First-principles data

When Zr4NiSi4 [C2/m] is calculated with DFT-r2SCAN, the resistivity times mean free path along worst axis is 25.1 ×10⁻¹⁶ Ω m².
We ran DFT-r2SCAN on ScNiPtGa [P-6m2] and found that its resistivity times mean free path along worst axis is 17.9 ×10⁻¹⁶ Ω m².
We ran DFT-r2SCAN on Y2CoAuC [P4/mmm] and found that its resistivity times mean free path along worst axis is 20.6 ×10⁻¹⁶ Ω m².
When UAs2 [P4/nmm] is calculated with DFT-r2SCAN, the resistivity times mean free path along worst axis is 136 ×10⁻¹⁶ Ω m².
When MoPd3Pt12 [P4/mmm] is calculated with DFT-r2SCAN, the resistivity times mean free path along worst axis is 17.7 ×10⁻¹⁶ Ω m² and the spin polarisation of current is -1 %.
When PdSn3 [Cmce] is calculated with DFT-r2SCAN, the resistivity times mean free path along worst axis is 20.5 ×10⁻¹⁶ Ω m².
We ran DFT-r2SCAN on Pd3Pt2Au2 [P-1] and found that its resistivity times mean free path along worst axis is 11.9 ×10⁻¹⁶ Ω m² and its spin polarisation of current is 21 %.
We ran DFT-r2SCAN on La6Ni2N [P21/c] and found that its resistivity times mean free path along worst axis is 39.3 ×10⁻¹⁶ Ω m² and its spin polarisation of current is -2 %.
When YZrPd6 [P4/mmm] is calculated with DFT-r2SCAN, the resistivity times mean free path along worst axis is 25.0 ×10⁻¹⁶ Ω m².
When LaPt2In [Amm2] is calculated with DFT-r2SCAN, the resistivity times mean free path along worst axis is 87.1 ×10⁻¹⁶ Ω m².
When Ca3Au2Sb2 [C2/m] is calculated with r²SCAN+rVV10, the resistivity times mean free path along worst axis is 80.1 ×10⁻¹⁶ Ω m².
When Sc3Ni2Ir [P-3m1] is calculated with DFT-r2SCAN, the resistivity times mean free path along worst axis is 12.5 ×10⁻¹⁶ Ω m² and the spin polarisation of current is -5 %.
We ran r²SCAN+rVV10 on Ba4Pt2I [R-3m] and found that its resistivity times mean free path along worst axis is 123 ×10⁻¹⁶ Ω m².
When Sc2HfGa6 [P6/mmm] is calculated with DFT-r2SCAN, the resistivity times mean free path along worst axis is 24.1 ×10⁻¹⁶ Ω m².
When Ta2CrFe [Cmcm] is calculated with DFT-r2SCAN, the resistivity times mean free path along worst axis is 19.4 ×10⁻¹⁶ Ω m² and the spin polarisation of current is 1 %.
We ran DFT-r2SCAN on VNi6Ir2 [C2/m] and found that its resistivity times mean free path along worst axis is 11.8 ×10⁻¹⁶ Ω m² and its spin polarisation of current is -3 %.
We ran DFT-r2SCAN on La3Ga3Al8 [Immm] and found that its resistivity times mean free path along worst axis is 26.0 ×10⁻¹⁶ Ω m².
We ran DFT-r2SCAN on Ca2PtIn6 [P-3m1] and found that its resistivity times mean free path along worst axis is 17.4 ×10⁻¹⁶ Ω m².
When Zr2Ta2Rh [I4/mmm] is calculated with DFT-r2SCAN, the resistivity times mean free path along worst axis is 20.7 ×10⁻¹⁶ Ω m².
We ran DFT-r2SCAN on FePd2Pt [P4/mmm] and found that its resistivity times mean free path along worst axis is 10.7 ×10⁻¹⁶ Ω m² and its spin polarisation of current is 54 %.
We ran DFT-r2SCAN on BaCuP [P63/mmc] and found that its resistivity times mean free path along worst axis is 558 ×10⁻¹⁶ Ω m².
When YbCuSb [P63/mmc] is calculated with DFT-r2SCAN, the resistivity times mean free path along worst axis is 137 ×10⁻¹⁶ Ω m².
When Y2Rh5AlB2 [P4/mbm] is calculated with DFT-r2SCAN, the resistivity times mean free path along worst axis is 37.1 ×10⁻¹⁶ Ω m².
We ran DFT-r2SCAN on Ca2PdRuO6 [C2/m] and found that its resistivity times mean free path along worst axis is 67.5 ×10⁻¹⁶ Ω m² and its spin polarisation of current is -99 %.
When CuZnGa3 [C2/m] is calculated with DFT-r2SCAN, the resistivity times mean free path along worst axis is 11.3 ×10⁻¹⁶ Ω m².
We ran DFT-r2SCAN on YSc6Zr [P-6m2] and found that its resistivity times mean free path along worst axis is 37.8 ×10⁻¹⁶ Ω m² and its spin polarisation of current is -41 %.
We ran DFT-r2SCAN on HfZrRh2 [Amm2] and found that its resistivity times mean free path along worst axis is 20.0 ×10⁻¹⁶ Ω m².
When Ba6ZnGa3 [P21/m] is calculated with DFT-r2SCAN, the resistivity times mean free path along worst axis is 79.8 ×10⁻¹⁶ Ω m².
We ran DFT-r2SCAN on Ti2Fe [Cmcm] and found that its resistivity times mean free path along worst axis is 50.3 ×10⁻¹⁶ Ω m².
We ran DFT-r2SCAN on ZrVP [P4/nmm] and found that its resistivity times mean free path along worst axis is 21.1 ×10⁻¹⁶ Ω m².
We ran DFT-r2SCAN on Ba2AgAu7 [P-4m2] and found that its resistivity times mean free path along worst axis is 46.9 ×10⁻¹⁶ Ω m².
When AuHf4N3 [P63/mmc] is calculated with DFT-r2SCAN, the resistivity times mean free path along worst axis is 36.2 ×10⁻¹⁶ Ω m².